DFT results

tetragonal zircon BiVO4 (I41/amd)
functional: r²SCAN
effective mass of electrons: 1.31 m_0

Pb3CdS4 (Amm2)
functional: rev-vdW-DF2
effective mass of electrons: 0.17 m_0

AlCd2AgSe4 (P1), P1-ordered, unlike-pair fraction 58%
functional: r²SCAN
effective mass of electrons: 0.12 m_0

Ba5As2OTe (P4/mmm)
functional: r²SCAN
effective mass of electrons: 0.33 m_0